First-principles data

Q: What does DD-r2SCAN give for Ge on Zr's site next to Mg on Zr's site in monoclinic ZrO2 (space group P21/c) (in its lowest form at each charge) (remark: the pair may not be bound; its two charges lie on unlike sites or axes; not checked against measurements)?
A: The transition level above valence band (-2/-4) is 4.60 eV, the pressure coefficient of the transition level's height above the valence band (-2/-4) is 51 meV/GPa and the pressure coefficient of the transition level's depth below the conduction band (-2/-4) is -49 meV/GPa.

Task: estimate the r2SCAN with HSE06 band edges result for Ru on Al's site in MgAl2O4 spinel (space group Fd-3m) (with the pure elements as reservoirs) (remark: not checked against measurements).
Answer: formation energy with Fermi level in mid gap 6.51 eV and most stable charge with Fermi level in mid gap 0.00 e

Q: What does transition-state theory on RPBE//r2SCAN+rVV10 give for the reaction La-O-H* + InMe3 → La-O-InMe2* + CH4 (next cycle's ligand exchange; following O-H* + LaCp3 → O-La(C5H5)2* + CpH and then O-La(C5H5)2* + H2O → O-La(C5H5)(OH)* + CpH and then O-La(C5H5)(OH)* + H2O → O-La(OH)2* + CpH; the grafted La is bonded to two O and two OH of the surface) on α-cristobalite SiO$_2$(101) with a single-silanol surface concentration of 4.9 × 10¹⁴ cm⁻² (1.63 nm² cell) (remark: r2SCAN+rVV10 missed its lab check on barriers; a higher saddle may lie on the way; the reference surface relaxed to a lower form; the starting fragment isn't quite the equation's)?
A: The log10 of the rate of crossing the barrier in s⁻¹ (from the gas at 1 Torr, per free site, 200 °C) is -5.4, the log10 of the rate of crossing the barrier in s⁻¹ (from the gas at 1 Torr, per free site, 300 °C) is -4.4 and the log10 of the rate of crossing the barrier in s⁻¹ (from the gas at 1 Torr, per free site, 400 °C) is -3.7.

Q: What does PBEsol ΔSCF on HSE06 geometries give for a Zn atom (bonded to 3 O at 1.85 to 1.99 Å; 3.9 Å from the defect's centre; 0.4 Å into the amorphous InGaZnO4 from the interface) at N on O's site with added H (charge +6; 3.7 Å into the amorphous InGaZnO4 from the interface) in a stack of amorphous Al$_2$O$_3$ on an amorphous InGaZnO$_4$ substrate (remark: atoms' shifts narrowly missed their lab check; one small model of the interface; includes a wider rearrangement of the stack; an unsure alignment; atoms move off their sites)?
A: The core-level Zn 2p binding-energy shift (relative to the mean line inside the amorphous InGaZnO4 without the defect) is 1.82 eV, the initial-state part of the Zn 2p shift (relative to the mean line inside the amorphous InGaZnO4 without the defect) is 1.79 eV and the final-state (screening) part of the Zn 2p shift (relative to the mean line inside the amorphous InGaZnO4 without the defect) is 0.03 eV.

Q: What does HSE06 give for a nitrogen substitutional on oxygen in anatase TiO$_2$ (net spin 2 μB at charge +3 and 1 μB at charge +2, in a metastable form at charge +3) (remark: one charge is never the lowest (negative U))?
A: The transition level above valence band (+3/+2) is 1.30 eV and the transition level below conduction band (+3/+2) is 2.37 eV.

Task: estimate the r2SCAN result for an O atom (bonded to 1 In and 3 Zn; 3.57 Å from the defect) at interstitial H (charge +1; as a hydroxyl; nearest metals In at 2.4 Å, In at 2.4 Å, Ga at 2.4 Å, Zn at 2.6 Å and Zn at 3.2 Å) in amorphous In-Ga-Zn oxide (In:Ga:Zn = 3:1:2) (remark: not checked against measurements; a learned potential made the glass; without the cell's charged background, about 0.2 eV higher per unit of positive charge; with the core hole its sign may differ).
Answer: initial-state O 1s binding-energy shift (relative to its element's mean in the defect-free film) -0.39 eV and initial-state O 1s binding-energy shift (relative to the same atom without the defect) 0.13 eV

Task: estimate the LAK on r2SCAN geometries result for an H that isn't a hydroxyl's at an O vacancy holding one H (charge 0; with one electron trapped on metals) in amorphous In-Ga-Zn-O (In:Ga:Zn = 2:3:1) (remark: not checked against measurements; a learned potential made the glass; such forms are almost never the stable ones; some sites may ionize in a larger cell; some sites aren't minima in HSE06; some sites have a separate and much higher structure than the next lower charge's).
Answer: isotropic ¹H hyperfine coupling (mean over 22 sites) 70 MHz, isotropic ¹H hyperfine coupling (lowest of 22 sites) 4.0 MHz, isotropic ¹H hyperfine coupling (highest of 22 sites) 340 MHz, scatter (1σ) of the isotropic ¹H hyperfine coupling (over 22 sites) 89 MHz, isotropic ¹H hyperfine coupling (mean over the 5 sites where it's bonded to 1 Ga) 28 MHz and isotropic ¹H hyperfine coupling (mean over the 3 sites where it's bonded to 2 In) 152 MHz

Q: What does r2SCAN+rVV10 give for the reaction La-O + CH3OH → La-OCH3 + H-O of one molecule with one La-O bond in amorphous La$_2$Si$_2$O$_7$ network (at one 2.36 Å bond picked for a low transition state, with the attacked La bonded to 6 O, and the leaving O to 1 Si and 2 La at angles of 101° and 165° to the bond, at the transition state) (remark: a learned potential made the glass; other bonds change too)?
A: The Bader charge of the attacked La is 2.14 e, the Bader charge of the leaving O is -1.53 e, the Bader charge of the molecule's O is -1.23 e and the Bader charge of the transferred H is 0.64 e.

Q: What does PBEsol ΔSCF on HSE06 geometries give for an O atom (bonded to 3 Hf at 2.06 to 2.14 Å; 1.9 Å from the defect's centre; 6.9 Å into the amorphous HfO2 from the interface) at an O vacancy (charge +2; 6.6 Å into the amorphous HfO2 from the interface) in a stack of HfO$_2$/Si(001) interface (remark: atoms' shifts narrowly missed their lab check; one small model of the interface; not converged with the cell's size)?
A: The core-level O 1s binding-energy shift (relative to the mean line inside the amorphous HfO2 without the defect) is 0.48 eV and the initial-state part of the O 1s shift (relative to the mean line inside the amorphous HfO2 without the defect) is 0.52 eV.

Q: What does PBEsol give for F diffusion along the (20$\bar{2}$1)[1$\bar{2}$10] symmetric tilt grain boundary in hcp Ru (remark: the same calculation in r2SCAN missed its lab check)?
A: The energy of the substitutional F above the most stable state of F there is 0.00 eV, the energy of the pair of substitutional F and a vacancy on Ru sites above the most stable state of F there is 1.22 eV and the energy of the interstitial F above the most stable state of F there is 1.34 eV.

Q: What does RPBE give for a Cr adatom on Au(111) (remark: the same calculation in r2SCAN+rVV10 missed its lab check on metal adatoms)?
A: The adsorption energy from the free atom (negative if bound) is -1.986 eV.

Q: What does PBEsol give for Ni$_2$Al$_3$ (space group P$\bar{3}$m1, No. 164) (D513 structure, in shear on (11-20) along [0001], other stresses relaxed) (remark: not checked against measurements; the indices depend on the axes' setting, which may be turned 180° about c from the usual one)?
A: The engineering shear strain at the peak stress is 19.3 %.

Task: estimate the RPBE result for Al diffusion along the Σ19 (331)[1-10] symmetric tilt grain boundary in fcc Cu (remark: the same calculation in r2SCAN missed its lab check).
Answer: activation energy including any defect formation (along [1-10]) 1.03 eV, activation energy including any defect formation (along [11-6]) 1.08 eV, activation energy in the easiest direction minus the bulk's -0.61 eV and activation energy in the easiest direction minus the bulk's, plus the segregation energy -0.67 eV

Task: estimate the HSE06 ΔSCF on r2SCAN geometries result for an In atom (with a share of the trapped electrons; neighbours O at 2.09, 2.15, 2.16 and 2.27 Å; nearest metal In at 2.87 Å; 1.8 Å from the defect) at an O vacancy (charge 0; the missing O was bonded to 3 In and 1 Ga; nearest metals In at 1.8 Å, In at 2.0 Å, Ga at 2.1 Å, In at 2.7 Å and Ga at 3.7 Å) in amorphous oxide of In and Ga in the atomic ratio 3:1 (remark: not checked against measurements; a learned potential made the glass; it may ionize in a larger cell).
Answer: core-level In 3d binding-energy shift (relative to its element's mean in the defect-free film) -0.60 eV

Q: What does r2SCAN give for cobalt interstitial in amorphous Hf$_2$Si$_2$O$_5$N$_2$ (charge +1, mean over cells' lowest sites) (remark: a learned potential made the glass)?
A: The Bader charge of Co is 0.78 e and the net spin moment is 2 μB.

Task: estimate the rev-vdW-DF2 result for CH$_3$ adsorbed on (110)-oriented, Al/Ir-terminated IrAl after prior adsorption of 2.9 CH$_2$CHCH$_2$ per nm² (1.02 nm² cell) (remark: this method missed its lab check on clean surfaces).
Answer: adsorption energy (negative if bound) -2.06 eV and change in adsorption energy from the clean surface (positive if weaker) -0.02 eV

Q: What does LC-ωPBE-D3(BJ)/SMD//B3LYP-D4 give for the aqueous cleavage of the In-N bond of InCl2(H2O)-NHIn(OH)2(H2O) (a cluster model of InN) by H2O2 (keeping its O-O bond) (3 further explicit waters, etchant at 1 mol/L, a path on which the metal first binds the new group) (remark: this method missed its lab check; includes the metal's uptake of water; the metal may hold too few waters; forms with a further bridge, which can be much lower, were left out)?
A: The Gibbs energy of the reactant complex relative to the separated reactants (25 °C) is -17.2 kJ/mol, the Gibbs energy of the first transition state relative to the separated reactants (In-O forms and H transfer, 25 °C) is 7.5 kJ/mol, the Gibbs energy of the intermediate relative to the separated reactants (with the bond whole and a new group other than water on the metal, 25 °C) is -12.4 kJ/mol, the Gibbs energy of the second transition state relative to the separated reactants (In-N breaks and 2 H transfers, 25 °C) is 48.8 kJ/mol and the Gibbs energy of the product complex relative to the separated reactants (25 °C) is -37.0 kJ/mol.

Q: What does RPBE on r2SCAN geometries give for vacancy-assisted palladium migration in ZrN (space group Fm$\bar{3}$m, No. 225) (on N's site, paired with a vacancy of N) (remark: not checked against measurements)?
A: The solute-vacancy binding energy (positive if they attract) is 0.02 eV.

Q: What does r2SCAN + transition-state theory with a kT/h prefactor give for a Si dangling bond back-bonded to three N atoms near the interface of Si$_3$N$_4$ on the polar faces of Al$_{0.25}$Ga$_{0.75}$N (1.0 Å into the amorphous Si3N4 from interface 2, the N face, (000-1), of Al0.25Ga0.75N against Si3N4, total charge 0, reaction: Si-H + H2O → Si-OH + H2) (remark: one path at one site in one model; not checked against measurements)?
A: The log10 of the zero-point-corrected forward rate per second (at 125 °C) is -6.9, the log10 of the zero-point-corrected forward rate per second (at 400 °C) is 1.5, the log10 of the zero-point-corrected reverse rate per second (at 125 °C) is -5.0 and the log10 of the zero-point-corrected reverse rate per second (at 400 °C) is 2.5.

Task: estimate the r2SCAN result for an O atom (bonded to 3 Ga at 1.84 to 1.88 Å) in amorphous In-Ga-Zn-O (In:Ga:Zn = 3:2:1) (defect-free, quenched sample 6) (remark: such values missed their lab check; a learned potential made the glass).
Answer: quadrupole coupling C_Q of ¹⁷O 6.23 MHz and field-gradient asymmetry η 0.26

Q: What does PBEsol give for the ledge along [0$\bar{1}$1] characteristic of vicinal planes tilted towards (100) from the (211) face of W (space group Im$\bar{3}$m, No. 229) (unreconstructed, one layer high, from the vicinal (311) surface with terraces 7.3 Å wide, mean over the W atoms with 12 neighbours within 3.28 Å)?
A: The outward displacement from the bulk site (normal to the vicinal surface) is 0.04 Å, the mean change in its bond lengths from the bulk is -0.6 % and the centre of its occupied d states (relative to the Fermi level) is -2.69 eV.

Q: What does r2SCAN on HSE06 geometries give for an iridium substitutional on zinc in zincite (ZnO) (charge +1, spin 1, about Cs symmetry, nucleus: Zn with 4 O at 1.95 to 1.96 Å, 3.4 Å from the atom with the most spin, mean of 2 alike)?
A: The quadrupole coupling eQVzz/h of ⁶⁷Zn is 8.77 MHz and the net spin on the atom (in its Voronoi cell) is 0.014 electrons.

Task: estimate the HSE06 ΔSCF on r2SCAN geometries result for an O atom (neighbours Zn at 2.00 Å (which has 5 O), In at 2.09 Å (6 O), In at 2.12 Å (6 O); 2.66 Å from the defect) at an O vacancy (charge +2; the missing O was bonded to 4 In; nearest metals In at 2.0 Å, In at 2.5 Å, In at 2.9 Å, In at 3.0 Å and Zn at 3.2 Å) in amorphous oxide of In and Zn in the atomic ratio 5:1 (remark: not checked against measurements; a learned potential made the glass; includes a lasting rearrangement of the glass; without the cell's charged background, about 0.2 eV higher per unit of positive charge).
Answer: core-level O 1s binding-energy shift (relative to its element's mean in the defect-free film) -0.79 eV

Task: estimate the PBEsol on HSE06 geometries result for an interstitial hydrogen atom adjacent to a titanium substitutional on hafnium in ordered Hf$_{0.5}$Zr$_{0.5}$O$_2$ (space group Pc, No. 7) (polar orthorhombic phase, Hf and Zr in alternate (001) planes, charge -2, spin 1/2, about C1 symmetry, nucleus: O with 1 Ti at 2.13 Å, 2 Zr at 2.14 to 2.25 Å and 1 Hf at 2.23 Å, 2.13 Å from the atom with the most spin).
Answer: isotropic ¹⁷O hyperfine coupling a 3.37 MHz, axial ¹⁷O hyperfine coupling b (A∥ = a + 2b) -1.85 MHz, quadrupole coupling eQVzz/h of ¹⁷O -0.65 MHz and net spin on the atom (in its Voronoi cell) 0.017 electrons